Simulation summary

rutile GeO2, Sc dopant on a Ge site (Sc_Ge), charge 0, spin 1/2, about Cs symmetry, nucleus: Ge with 6 O at 1.83 to 1.97 Å, 1.97 Å from the atom with the most spin by r2SCAN on HSE06 geometries (remark: the isotropic part lacks core polarization) -> isotropic component of the germanium-73 hyperfine tensor 6.25 MHz, ⁷³Ge dipolar hyperfine constant T (A∥ = a_iso + 2T) 0.16 MHz
Ge-I, Mg substitutional (Mg_Ge), at the measured lattice, charge -1, spin 1/2, about Cs symmetry, nucleus: Ge with 3 Ge at 2.42 Å and 1 Mg at 2.57 Å, with the most spin by DD-PBE0 on HSE06 geometries (remark: not fully relaxed; probably depends on the cell's size; sensitive to the k-mesh; the isotropic part lacks core polarization) -> isotropic component of the germanium-73 hyperfine tensor -11.9 MHz, ⁷³Ge dipolar hyperfine constant T (A∥ = a_iso + 2T) -8.90 MHz